Calculated properties

## LaYGa2O6 [I-42m]
MACE-MPA-0 (machine-learned potential) results
energy of formation: -2.79 eV per atom

## SrAl₂ZrO₆ [R32]
DFT (LDA) results
remark: doubtful: it includes the strain energy of another functional's geometry
energy of formation: -3.64 eV per atom